Calculated properties

At the HSE06 level, triclinic LaRhZn11 (space group P-1) shows a density of electronic states g(E) within roughly 0.4 eV on either side of the Fermi level of 0.295 states/eV per atom.
According to PBEsol, Ti3MoN4 (space group C2/m) has an atomic volume of 9.4 Å3/atom.
At the r2SCAN+rVV10 level, a molybdenum substitutional on nickel (Mo_Ni) in tetragonal HfNi2Si2 (space group I4/mmm) (1/10 substitution) shows a ΔE_sub of 2.00 eV.
At the r2SCAN+rVV10 level, tetragonal LuBiO4 (space group I41/a) (remark: doubtful: it includes the strain energy of another functional's geometry) shows a ΔEf of -2.28 eV per atom.
At the PET-OMat-S+D3(BJ) (machine-learned potential) level, hexagonal In2SeS (space group P63mc) (remark: without LO-TO splitting) shows a maximum zone-center phonon frequency (no LO-TO splitting) of 275 cm⁻¹.
According to HISS, a (110)-oriented slab of CdSiSb2 (approximately 9 Å thick, indexed in the unit cell of the ordered structure) has an E_vac − E_VBM of 5.19 eV.
According to SevenNet-0 (machine-learned potential), tetragonal LaNi2SnP (space group P4/nmm) has a ΔEf of -0.77 eV per atom.
According to r2SCAN+D3(BJ)-ATM, the (100) surface of KZrF5 (space group Immm) (10.4 Å film) has an E_vac − E_VBM of 8.36 eV.
At the r2SCAN level, Hf6Zr2C4N (space group C2/m) shows a D_calc of 11.06 g/cc, an average nearest-neighbor distance ⟨dNN⟩ of 2.266 Å, an a-axis length of 11.34 Å, a lattice parameter b of 6.532 Å, a c-axis length of 6.465 Å and a conventional unit cell angle β of 124.4 °.
According to r2SCAN+D3(BJ), a rhodium substitutional on platinum (Rh_Pt) in trigonal TiPtSe3Te (space group P3m1) (1/4 substitution) has an a-axis length of 3.706 Å, a c-axis length of 11.44 Å, an average of the 6 shortest interatomic distances from the doping site of 2.548 Å and a relative change in mean atomic volume of -1.170 %.
At the PBEsol level, triclinic PbCdS2 (space group P1) shows an a-axis length of 3.996 Å, a lattice parameter b of 6.918 Å and a c-axis length of 10.55 Å.
According to BLYP, the (100) surface of SrPd2Si2 (space group I4/mmm) (10.7 Å film) has a density of electronic states g(E) within roughly 0.2 eV on either side of the Fermi level of 0.568 states/eV per atom.
At the r2SCAN+SOC level, a (100)-oriented surface of orthorhombic Ti5Pd (space group Cmmm) (4.4 Å thick layer) (remark: doubtful: it includes the strain energy of another functional's geometry) shows a surface formation energy of 1.89 J/m^2.
According to r2SCAN, a neutral zinc-site vacancy (V_Zn) (site 4 of 4) in monoclinic MgZn7O8 (space group C2) (32-atom host supercell, chemical potentials taken from the elemental phases) has an E_f of 6.25 eV.
According to SCAN+rVV10, a neutral strontium-on-niobium antisite defect (Sr_Nb) in monoclinic Sr2FeNbO6 (space group P21/c) (40-atom host supercell, chemical potentials taken from the elemental phases) (remark: not the ground state; doubtful: it includes the strain energy of another functional's geometry) has an E_f of 5.68 eV.
According to LDA, the neutral germanium self-interstitial (Ge_i) in trigonal NaGeBiTe3 (space group P3m1) (24-atom host supercell, chemical potentials taken from the elemental phases) (remark: doubtful: it includes the strain energy of another functional's geometry) has an E_f of 2.00 eV.
At the r2SCAN level, tetragonal Nb5Mo3 (space group P4/mmm) shows an a-axis length of 3.232 Å and a c-axis length of 13.02 Å.
At the r2SCAN+SOC level, a neutral Mo-on-Zr antisite (site 2 of 4) in HfZr4MoN6 (space group Pm) (24-atom cell, from the pure elements) (remark: doubtful: it includes the strain energy of another functional's geometry) shows an E_f of 3.54 eV.
According to MACE-MPA-0 (machine-learned potential), tetragonal Fe3Pt2Ni7 (space group P-4m2) has a second-order elastic constant C44 of 127.2 GPa and a ν_VRH of 0.298.
At the DD-RSH-CAM level, tetragonal HfGeO4 (space group I41/amd) shows a calculated largest Eg near the Fermi energy of 7.869 eV and a calculated E_gap (HOMO-LUMO) of 7.869 eV.
According to HSE06, a (001)-oriented surface of tetragonal HfIn2 (space group I41/amd) (6.7 Å thick layer) has a density of electronic states g(E) within roughly 0.2 eV on either side of the Fermi level of 0.428 states/eV per atom.
According to HSE06, Cu2CdGeSTe3 (space group Cm) has an a-axis length of 8.494 Å, a lattice parameter b of 8.570 Å, a c-axis length of 7.137 Å, a D_calc of 5.702 g/cc, an average nearest-neighbor distance ⟨dNN⟩ of 2.452 Å and a conventional unit cell angle β of 125.4 °.
According to optB88-vdW, a (110)-oriented surface of tetragonal V5RhPt4 (space group P4/mmm) (3.8 Å thick layer) has a work function Φ of 4.84 eV.
At the PBEsol level, Y2RhSi3 (space group P63/mmc) shows a density of electronic states g(E) within roughly 0.4 eV on either side of the Fermi level of 0.312 states/eV per atom.